Simulation summary

Task: estimate the HSE06 on r2SCAN+rVV10 geometries result for an isolated slab of 3 cation layers cleaved from bulk rutile GeO2 (P42/mnm) along the (101) plane (bare) (remark: not checked against measurements; it may have no barrier to the lower form; only metastable; the k-mesh can miss a band edge).
Answer: mean electron affinity χ of the two faces, referenced to the bulk conduction band minimum 4.67 eV

Task: estimate the one-shot HSE06 on r2SCAN+rVV10 orbitals and geometries result for a free-standing brookite TiO2(100) slab with 6 cation layers (indexed on a 9.2 × 5.4 × 5.1 Å cell, with 1 NH3 taken up on each face per 28 Å² cell) (remark: not checked against measurements; sensitive to the arrangement of H; one-shot gaps come out too wide in this compound; the k-mesh can miss a band edge).
Answer: mean electron affinity χ of the two faces, referenced to the bulk conduction band minimum 2.58 eV

Q: What does r2SCAN+rVV10 give for an unsupported 5-cation-layer HfO2 (010) slab cleaved from the antipolar Pbca phase (indexed on a 10.0 × 5.2 × 5.0 Å cell, bare) (remark: not checked against measurements; the k-mesh can miss a band edge)?
A: The mean electron affinity χ of the two faces, referenced to the bulk conduction band minimum is 4.37 eV.

Task: estimate the HSE06 on r2SCAN+rVV10 geometries result for a free-standing (-101) film of 6 cation layers cut from monoclinic (P21/c) ZrO2 (bare) (remark: not checked against measurements; the k-mesh can miss a band edge).
Answer: mean electron affinity χ of the two faces, referenced to the bulk conduction band minimum 2.21 eV

Q: What does r2SCAN+rVV10 give for a freestanding Hf0.5Zr0.5O2 membrane with (001) faces and 6 cation layers, derived from the monoclinic P21/c polymorph (Hf and Zr in alternate planes, with 1 × (O replaced by NH) on each face per 27 Å² cell) (remark: not checked against measurements; sensitive to the arrangement of H; the k-mesh can miss a band edge)?
A: The electron affinity (EA) from the bulk conduction band minimum, higher-vacuum-level face is 2.42 eV and the E_vac − E_CBM(bulk) at the face with the lower vacuum level is 2.30 eV.

Q: What does one-shot HSE06 on r2SCAN+rVV10 orbitals and geometries give for a (110) slab in vacuum with 10 cation layers cleaved from bulk rock-salt MgO (space group Fm-3m) (2×2 cell, with 2 HCl taken up on each face per 50 Å² cell) (remark: not checked against measurements; sensitive to the arrangement of H; the k-mesh can miss a band edge)?
A: The mean electron affinity χ of the two faces, referenced to the bulk conduction band minimum is 2.16 eV.

Task: estimate the r2SCAN+rVV10 result for a free-standing (111)-cut slab of CaF₂-type CeO2 (Fm-3m) containing 5 cation planes (with 7 H2O taken up on each face per 51 Å² cell) (remark: not checked against measurements; some molecules are loosely bound and turn easily; sensitive to the arrangement of H; the k-mesh can miss a band edge).
Answer: mean electron affinity χ of the two faces, referenced to the bulk conduction band minimum 3.82 eV

Task: estimate the r2SCAN+rVV10 result for an unsupported (10-10) nanosheet of 6 cation layers taken from the wurtzite polymorph of ZnO (P6_3mc) (in-plane lattice relaxed, with areas as cut, bare) (remark: not checked against measurements; the k-mesh can miss a band edge).
Answer: mean electron affinity χ of the two faces, referenced to the bulk conduction band minimum 5.05 eV

Q: What does one-shot HSE06 on r2SCAN+rVV10 orbitals and geometries give for a free-standing (01-11) film of 6 cation layers cut from hexagonal (P-3m1) La2O3 (indexed on a 3.9 × 3.9 × 6.1 Å cell, 2×1 cell, with 3 H2O taken up on each face per 55 Å² cell) (remark: not checked against measurements; sensitive to the arrangement of H; the k-mesh can miss a band edge)?
A: The mean electron affinity χ of the two faces, referenced to the bulk conduction band minimum is 0.73 eV.

Q: What does r2SCAN+rVV10 give for a free-standing (110) film of 3 cation layers cut from zinc blende (F-43m) GaN (indexed on a 4.5 × 4.5 × 4.5 Å cell, bare) (remark: not checked against measurements; the k-mesh can miss a band edge)?
A: The mean electron affinity χ of the two faces, referenced to the bulk conduction band minimum is 3.89 eV.

Q: What does one-shot HSE06 on r2SCAN+rVV10 orbitals and geometries give for free-standing SnO2(100) (α-PbO2-type parent phase, Pbcn, No. 60, thickness of 4 cation layers) (indexed on a 4.7 × 5.7 × 5.2 Å cell, bare) (remark: not checked against measurements; a one-shot gap may be too wide; the k-mesh can miss a band edge)?
A: The mean electron affinity χ of the two faces, referenced to the bulk conduction band minimum is 6.63 eV.